B2CaIr2Rh (Cmmm) | r2SCAN | stiffness coefficient c11 415 GPa | stiffness coefficient c12 148 GPa | stiffness coefficient c13 131 GPa | stiffness coefficient c22 392 GPa | stiffness coefficient c23 122 GPa | stiffness coefficient c33 478 GPa
CrTaO4 (Cmmm) | r²SCAN+U | stiffness coefficient c11 559 GPa | stiffness coefficient c12 28.6 GPa | stiffness coefficient c13 149 GPa | stiffness coefficient c22 413 GPa | stiffness coefficient c23 160 GPa | stiffness coefficient c33 534 GPa
C4H10Cl2FeN2 (C2/c) | r²SCAN+rVV10 | stiffness coefficient c46 1.6 GPa
Fe4O12SrY3 (Pm) | r²SCAN+U | stiffness coefficient c44 103 GPa | stiffness coefficient c55 64.6 GPa | stiffness coefficient c66 90.3 GPa | stiffness coefficient c15 6.6 GPa | stiffness coefficient c25 0.5 GPa | stiffness coefficient c35 0.4 GPa
B-type Lu2O3 | r2SCAN | stiffness coefficient c46 10.6 GPa
InTa3O9 (P21/m) | r2SCAN | stiffness coefficient c11 253 GPa | stiffness coefficient c12 54.0 GPa | stiffness coefficient c13 85.9 GPa | stiffness coefficient c22 408 GPa | stiffness coefficient c23 15.4 GPa | stiffness coefficient c33 212 GPa
B2C2Mg (Cmce) | r2SCAN | stiffness coefficient c11 604 GPa | stiffness coefficient c12 73.5 GPa | stiffness coefficient c13 29.6 GPa | stiffness coefficient c22 595 GPa | stiffness coefficient c23 31.9 GPa | stiffness coefficient c33 211 GPa
Ba3CaSn3 (Cmcm) | r2SCAN | stiffness coefficient c44 19.0 GPa | stiffness coefficient c55 23.7 GPa | stiffness coefficient c66 18.2 GPa
FePt8 (I4/mmm) | r2SCAN | stiffness coefficient c11 389 GPa | stiffness coefficient c12 171 GPa | stiffness coefficient c13 223 GPa | stiffness coefficient c33 340 GPa | stiffness coefficient c44 112 GPa | stiffness coefficient c66 63.1 GPa
C4H6CuN6Na2O4 (P2/c) | r²SCAN+rVV10 | stiffness coefficient c46 -0.7 GPa
F6InIr (C2/m) | r²SCAN+rVV10 | stiffness coefficient c44 10.7 GPa | stiffness coefficient c55 87.8 GPa | stiffness coefficient c66 8.5 GPa | stiffness coefficient c15 -23.3 GPa | stiffness coefficient c25 20.4 GPa | stiffness coefficient c35 11.3 GPa
Fe2MoV5 (I4/mmm) | r2SCAN | stiffness coefficient c11 320 GPa | stiffness coefficient c12 59.8 GPa | stiffness coefficient c13 72.0 GPa | stiffness coefficient c33 300 GPa | stiffness coefficient c44 65.9 GPa | stiffness coefficient c66 64.6 GPa